Calculated properties

Task: estimate the WC result for Cu2TiS2Te in Imm2, orthorhombic (remark: doubtful: it includes the strain energy of another functional's geometry).
Answer: heat of formation -0.55 eV atom⁻¹

Task: estimate the PBEsol result for AlB4P3As2 in R3m, rhombohedral.
Answer: heat of formation -0.16 eV atom⁻¹

Task: estimate the HSE06 result for AgScInAl in Pmmm, orthorhombic (remark: doubtful: it includes the strain energy of another functional's geometry).
Answer: heat of formation -0.33 eV atom⁻¹

Q: What does r2SCAN give for Ti6Mn5Al in Immm, orthorhombic (remark: doubtful: it includes the strain energy of another functional's geometry)?
A: The heat of formation is -0.13 eV atom⁻¹.

Q: What does rMS-RPBEl give for Ta6ON5 in I4/mmm?
A: The heat of formation is -0.80 eV atom⁻¹.

Q: What does PET-OMat-S (machine-learned potential) give for TaMnNi2 in I4/mmm?
A: The heat of formation is -0.21 eV atom⁻¹.

Q: What does PBEsol give for Fe2RhMn3Ni2 in R3m, rhombohedral (remark: doubtful)?
A: The heat of formation is 0.04 eV atom⁻¹.

Task: estimate the RPA@r²SCAN result for Ba2ScMoO6 in Fm-3m, cubic (remark: doubtful: it includes the strain energy of another functional's geometry).
Answer: heat of formation -3.06 eV atom⁻¹

Q: What does RPA@r²SCAN give for CaTaNO2 in I4/mcm, tetragonal?
A: The heat of formation is -2.54 eV atom⁻¹.

Task: estimate the LAK result for Ag3CuS2 in I41/a (remark: doubtful: it includes the strain energy of another functional's geometry).
Answer: heat of formation -0.23 eV atom⁻¹

Q: What does MS-PBEl give for Be4CdSnS6 in P2/m, monoclinic (remark: doubtful: it includes the strain energy of another functional's geometry)?
A: The heat of formation is -0.35 eV atom⁻¹.

Q: What does PBEsol give for Mg3Y3RhAgZn in P-6?
A: The heat of formation is -0.41 eV atom⁻¹.